When CoFeGe2O6 in C2/c is calculated with r²SCAN+U, the average Bader charge of Co is 1.45 e, the average Bader charge of Fe is 1.52 e, the average Bader charge of Ge is 2.44 e and the average Bader charge of O is -1.31 e.
When RaLuAgS3 in C2/m is calculated with r²SCAN, the average Bader charge of Ag is 0.38 e, the average Bader charge of Ra is 1.50 e, the average Bader charge of Lu is 2.02 e and the average Bader charge of S is -1.30 e.
When C8H10N2 in P21/c is calculated with r²SCAN+rVV10, the average Bader charge of C is 0.28 e, the average Bader charge of H is 0.05 e and the average Bader charge of N is -1.33 e.
When Y2ScGaO in P4/mmm is calculated with r²SCAN, the average Bader charge of Y is 1.36 e, the average Bader charge of Sc is 1.21 e, the average Bader charge of Ga is -2.32 e and the average Bader charge of O is -1.61 e.
When BaAuSbSe3 in P21/m is calculated with r²SCAN+rVV10, the average Bader charge of Ba is 1.43 e, the average Bader charge of Au is -0.08 e, the average Bader charge of Sb is 1.10 e and the average Bader charge of Se is -0.82 e.
When Rb6Au2OCl2 in C2/m is calculated with r²SCAN+rVV10, the average Bader charge of Rb is 0.80 e, the average Bader charge of Au is -0.81 e, the average Bader charge of O is -1.48 e and the average Bader charge of Cl is -0.85 e.
When K2Hg2CdSe4 in C2/m is calculated with r²SCAN+rVV10, the average Bader charge of K is 0.82 e, the average Bader charge of Hg is 0.35 e, the average Bader charge of Cd is 0.86 e and the average Bader charge of Se is -0.80 e.
When N2O3 in P212121 is calculated with r²SCAN+rVV10, the average Bader charge of N is 0.66 e and the average Bader charge of O is -0.44 e.
When PdAgAu2 in Fm-3m is calculated with r²SCAN, the average Bader charge of Pd is 0.05 e, the average Bader charge of Ag is 0.29 e and the average Bader charge of Au is -0.17 e.
When Sr2Co12P7 in P-6 is calculated with r²SCAN, the average Bader charge of Sr is 1.28 e, the average Bader charge of Co is 0.17 e and the average Bader charge of P is -0.66 e.
We ran r²SCAN on MnFeCo2 in P4/mmm and found that its average Bader charge of Mn is 0.45 e, its average Bader charge of Fe is 0.27 e and its average Bader charge of Co is -0.36 e.
When Y2Ir9B6 in P6/mmm is calculated with r²SCAN, the average Bader charge of Y is 1.90 e, the average Bader charge of Ir is -0.50 e and the average Bader charge of B is 0.11 e.